magnesium zinc selenide (MgZnSe2) (Cm), F_Se center, crystallographic site 2a located at 0.68, 0, 0.55 by r2SCAN+rVV10 with HSE06 band edges -> free-to-bound emission linewidth at 300 K (hole capture in charge state -1) 0.50 eV